Li3PO4 (space group I4/mmm) by GGA-PBEsol => hole mass (harmonic mean over directions) 1.402 m_e
CuAu-ordered AlGaN2 (space group P-4m2) by GGA-PBEsol => hole mass (harmonic mean over directions) 0.489 m_e
ordered W0.5Mo0.5SSe (space group P3m1), (0001) biaxial strain, ε = -0.5% by LDA => hole mass (harmonic mean over directions) 0.737 m_e
ordered In0.5Al0.5Se (space group Cm), under uniaxial strain of +2% in the [100] direction by GLLB-SC => hole mass (harmonic mean over directions) 0.356 m_e
PbCsBr2I (space group Amm2) by GGA-PBEsol => hole mass (harmonic mean over directions) 0.127 m_e
InScYN3 (space group I4mm), +4.5% biaxial strain in (110), no Poisson relaxation by GGA-PBE (remark: doubtful) => hole mass (harmonic mean over directions) 0.329 m_e
HfGeO4 (space group P-4m2) by GGA-PBE (remark: doubtful) => hole mass (harmonic mean over directions) 1.687 m_e
AlScYN3 (space group Cm), under uniaxial strain of +3% in the [010] direction by r²SCAN => hole mass (harmonic mean over directions) 0.430 m_e, energy relative to the unstrained cell 8.516 meV/atom, uniaxial stress, positive in tension 7.846 GPa
Zn3CaO4 (space group P3m1) by GGA-PBEsol => hole mass (harmonic mean over directions) 1.160 m_e, shear modulus (Hill average) 19.14 GPa, Young's modulus (Hill average) 54.50 GPa, elastic constant C11 166.6 GPa, elastic constant C12 97.29 GPa
GeCO4 (space group C2) by GGA-PBE (remark: doubtful) => hole mass (harmonic mean over directions) 5.958 m_e
Al4P3N (space group P-43m) by LDA => hole mass (harmonic mean over directions) 0.391 m_e
ordered Cs0.5Rb0.5F (space group P4/mmm) by GGA-PBEsol (remark: doubtful) => hole mass (harmonic mean over directions) 1.714 m_e